In₃Ni in Immm; PBEsol (remark: doubtful); mean Fermi velocity: 8.626 10⁵ m/s
In in Pm3̄m; r2SCAN (remark: doubtful); mean Fermi velocity: 13.75 10⁵ m/s
Al₃Au in Fm3̄m, with the lattice vectors of AuGa₃; r2SCAN; mean Fermi velocity: 10.65 10⁵ m/s
HfN in P6₃/mmc, +1.6% uniaxial strain parallel to [0001]; PBEsol (remark: doubtful); mean Fermi velocity: 6.412 10⁵ m/s
Ge₃C in P3m1, (0001) in-plane biaxial strain of +1.6%, no out-of-plane cell relaxation; LDA (remark: doubtful); mean Fermi velocity: 4.197 10⁵ m/s
Li2Pb in Fm-3m; revPBE+D3(BJ); mean Fermi velocity: 7.033 10⁵ m/s
delafossite PdCoO2 in R-3m; LDA; mean Fermi velocity: 5.127 10⁵ m/s
CoPtOSe in R3m, +2.25% uniaxial strain parallel to [11̄00]; PBEsol; mean Fermi velocity: 2.978 10⁵ m/s
alpha-Gd; PBEsol; mean Fermi velocity: 2.232 10⁵ m/s; largest spin moment on one atom: 7.010 μB [expt.: ordered moment 6.44 μB (single crystal, for Gd, local 4f moment by spin density integration, below saturation at unstated measurement temperature, excludes conduction electron polarization, polarized neutron diffraction)]
Ti₂SiGe in P6̄m2, -1.6% equibiaxial strain in (0001); LDA; mean Fermi velocity: 2.828 10⁵ m/s; mean in-plane stress, positive in tension: -1.330 GPa
Zn₂SbBr in P3m1; PBE (remark: doubtful); mean Fermi velocity: 3.385 10⁵ m/s
NiCu2Zn in P4/mmm, +1.5% uniaxial strain along [001]; PBE (remark: doubtful); mean Fermi velocity: 5.929 10⁵ m/s